crystal, case, method, outward normal displacement of Ti at t = 106.56 fs [angstrom], outward normal displacement of Ti at t = 137.43 fs [angstrom]
"TiN(100) partially O-substituted on the N sublattice at 1.4 per nm², initially bare", "recoil ejection of Ti from the surface, kick along the outward normal to Ti, 4 Ti-N and 1 Ti-O bonds to the surface, 0.20 Å below the highest atom, 0.71 nm² cell at 0 K, one trajectory at 8.854 eV recoil", r2SCAN molecular dynamics, 3.52, 4.02